DFT results

Formula; Case; Method; Remark; Log10 of the reaction probability per collision from the gas (300 °C, if the layer doesn't block it)
reaction Ru(Me-amd)2(CO)2* → Ru(CH3NC(CH3)NCH2)(Me-amd)(CO)2* + H* on Ru(0001) precovered with 10.1 H per nm²; 1.59 nm² cell, Me-amd: N,N'-dimethylacetamidinate; harmonic transition-state theory on RPBE//rev-vdW-DF2; "a stray imaginary mode, so a lower structure may lie near; the search may have missed a lower arrangement of the layer; may be too fast, as any rise to the separated fragments isn't counted"; -21.6
reaction Rh(MeCp)(chd)* → Rh(MeCp)* + chd* on Rh(111) precovered with 7.6 CO per nm²; 1.57 nm² cell, chd: 1,3-cyclohexadiene; harmonic transition-state theory on r2SCAN+rVV10//rev-vdW-DF2; "the same calculation in rev-vdW-DF2 missed its lab check on clean surfaces' barriers; the barrier may be too high, as the path starts above the reactants' lowest state; any barrier to entering the layer is left out; the slab's lower magnetic state isn't used; may be too fast, as any rise to the separated fragments isn't counted"; 0.0
the reaction Ir(CH2CHCHCH2)(Cp)* → Ir(CH2CHCCH2)(Cp)* + H* on Ir(111) precovered with 5.6 NH per nm²; 1.61 nm² cell; harmonic transition-state theory on RPBE//rev-vdW-DF2; "the layer has a lower arrangement that the search missed; counts from the reactant's rearranged layer; the top may be too high, as its layer is in a higher form than the reactant's; the search may have missed a lower arrangement of the layer; any barrier to entering the layer is left out; may be too fast, as any rise to the separated fragments isn't counted"; -20.1
reaction Mo(PhMe)2* → Mo(PhMe)* + PhMe* on Mo(110) precovered with 9.1 O per nm²; cell cross-section 1.75 nm^2; harmonic transition-state theory on rev-vdW-DF2; "this method missed its lab check on clean surfaces' barriers; the barrier may be too high, as the path starts above the reactants' lowest state; the path may rise further; any barrier to entering the layer is left out; only an estimate, as no saddle converged; may be too fast, as any rise to the separated fragments isn't counted"; -5.4